First-principles data

[DFT (LDA)] SrPtWO6 [P312]: relative permittivity ε_r (electronic contribution, averaged over directions) = 5.249, directionally averaged long-wavelength refractive index = 2.291
[DFT-HSE06] Mg4STe3 [Pmm2, #25], neutral Mg vacancy (V_Mg) (next to 4 Te), 32-atom cell, from the pure elements (remark: doubtful: it includes the strain energy of another functional's geometry): formation energy = 4.53 eV
[r2SCAN+rVV10] MnPt2Se6, As substituting for Se (next to 1 Mn and 2 Pt) in a sheet, 1 in 18 (remark: doubtful: the moment doesn't fit the electron count, so bands are partly filled on this k-mesh): calculated largest E_g near the Fermi energy = 0.402 eV, calculated energy gap between occupied and unoccupied states = 0.000 eV
[DFT-HSE06] Al2Ag3Au3 [P-62m, #189], (10-10) surface plane, 12.5 Å film: work function Φ = 4.56 eV
[DFT-r2SCAN] BaSr3Pd [I4mm], neutral Sr vacancy (9-fold site), 25-atom cell, from the pure elements: formation energy = 1.29 eV
[DFT-r2SCAN] SnRaF6 [R-3, #148], (11-20) surface plane, 7.6 Å film (remark: doubtful: it includes the strain energy of another functional's geometry): surface energy = 0.28 J/m²
[DFT-HSE06] Pb7S4Se3 [Cm, #8]: calculated largest E_g near the Fermi energy = 0.807 eV, calculated energy gap between occupied and unoccupied states = 0.807 eV
[r2SCAN+SOC] Rh3Ta4 [P6/mmm, #191], neutral Ta vacancy (V_Ta) (15-fold site), 28-atom cell: DOS near E_F (about ±0.4 eV) = 0.690 states/eV per atom
[HISS+SOC] MgYAuCu, (110) film, about 7 Å thick (remark: doubtful): DOS near E_F (about ±0.2 eV) = 0.403 states/eV per atom
[r2SCAN+SOC] Nb4Ta2As3P3 [Cm, #8], Nb-site W (W_Nb) (site 1 of 4), 1 in 12 (remark: doubtful: it includes the strain energy of another functional's geometry): substitution energy = 1.50 eV
[PET-OMat-S (machine-learned potential)] NiB4 [R-3m, #166]: elastic constant C44 = 184.5 GPa, ν_H = 0.236, polycrystalline longitudinal elastic wave velocity v_l = 9.819 km/s, transverse elastic wave velocity in the polycrystal = 5.773 km/s, θ_D from the mean sound velocity = 982.2 K
[v2-sregTM] SnGaMn [I4/mmm, #139], (001) surface plane, 12.2 Å film: magnetization M = 0.78 μB/atom
[DFT-PBEsol] Pd2AuGa2 [P4/mbm]: DOS near E_F (about ±0.2 eV) = 0.302 states/eV per atom, G_Hill = 39.51 GPa, Hill-averaged Young's modulus = 109.5 GPa, elastic constant C11 = 203.4 GPa, elastic constant C12 = 137.7 GPa, elastic constant C13 = 142.6 GPa
[DFT-HSE06] MoAl4 [Cm], Pt substituting for Mo (10-fold site), 1 in 6: substitution energy = -0.93 eV
[DFT-HSE06] AgCu2LiBa4As4 [Cm, #8]: mean Li–neighbor distance (4 nearest neighbors) = 2.442 Å, mean Ag–neighbor distance (4 nearest neighbors) = 2.525 Å
[optB88-vdW] 2H-AlCuO2 [P6_3/mmc, #194], Cu-site Zr (Zr_Cu), 1 in 8 (remark: doubtful: the moment doesn't fit the electron count, so bands are partly filled on this k-mesh): net μ_spin per cell = 1.22 Bohr magnetons, highest spin magnetic moment among all atomic sites = 0.549 Bohr magnetons